DFT results

monoclinic O₂Zr, Ti atom occupying a Zr lattice site adjacent to a F interstitial, charge -2, spin 1/2, about C1 symmetry, nucleus: O with 3 Zr at 2.13 to 2.20 Å and 1 Ti at 2.30 Å, 2.3 Å from the atom with the most spin / DFT-HSE06 / principal component of A(¹⁷O) with the smallest absolute value -0.23 MHz / intermediate-magnitude principal value of the ¹⁷O hyperfine tensor -0.46 MHz / principal component of A(¹⁷O) with the largest absolute value -4.97 MHz / core spin-polarisation contribution to A_iso(¹⁷O) 0.42 MHz
baddeleyite-type HfO₂, Ta atom occupying a Hf lattice site adjacent to an Y atom occupying a Hf lattice site, charge -1, spin 1/2, about C1 symmetry, nucleus: O with 1 Ta at 2.03 Å and 2 Hf at 2.07 to 2.12 Å, 2.03 Å from the atom with the most spin / DFT-HSE06 / principal component of A(¹⁷O) with the smallest absolute value -2.61 MHz / intermediate-magnitude principal value of the ¹⁷O hyperfine tensor 6.39 MHz / principal component of A(¹⁷O) with the largest absolute value 8.40 MHz / core spin-polarisation contribution to A_iso(¹⁷O) 0.74 MHz